Simulation summary

Experiment gives Fe2O3 (hematite, R-3c) an ordered moment of 4.9 μB (for Fe, bulk). Experiment gives Fe2O3 (maghemite) a saturation magnetisation of 0.54 T. We ran r²SCAN+U on Rh2O3(II)-type Fe2O3 (Pbcn) and found that its maximum on-site magnetic moment is 3.90 Bohr magnetons, its μ_0M_s is 0.00 T and its FM stabilisation energy against the most favourable competing order is -214.5 meV per magnetic atom.
When EuOs₂Si₂ (No. 139) is calculated with DFT-r2SCAN, the maximum on-site magnetic moment is 6.69 Bohr magnetons, the μ_0M_s is 0.93 T, the absolute DOS spin polarization at EF is 38 % and the FM stabilisation energy against the most favourable competing order is 22 meV per magnetic atom.
When Cs2MnGeCl6 (Fm-3m) is calculated with DFT-r2SCAN, the maximum on-site magnetic moment is 4.41 Bohr magnetons, the μ_0M_s is 0.00 T and the FM stabilisation energy against the most favourable competing order is -10 meV per magnetic atom.
We ran r²SCAN+U on SrCo(AsO₄)(OH) (No. 19) and found that its maximum on-site magnetic moment is 2.55 Bohr magnetons, its μ_0M_s is 0.00 T and its FM stabilisation energy against the most favourable competing order is -4 meV per magnetic atom.
When cesium hexachloroiridate(IV) (No. 139) is calculated with r²SCAN+rVV10, the maximum on-site magnetic moment is 0.55 Bohr magnetons and the μ_0M_s is 0.00 T.
We ran r²SCAN+U+rVV10 on Ag₂MnCl₄ (No. 164) and found that its maximum on-site magnetic moment is 4.32 Bohr magnetons, its μ_0M_s is 0.00 T and its FM stabilisation energy against the most favourable competing order is -1 meV per magnetic atom.
We ran DFT-r2SCAN on Gd₃MgH₄ (No. 123) (remark: the magnetic order is undecided) and found that its maximum on-site magnetic moment is 6.95 Bohr magnetons, its μ_0M_s is 0.71 T, its absolute DOS spin polarization at EF is 24 % and its FM stabilisation energy against the most favourable competing order is -16 meV per magnetic atom.
We ran DFT-r2SCAN on In₂Cr₆Se₅S₇ (No. 44) and found that its maximum on-site magnetic moment is 2.81 Bohr magnetons.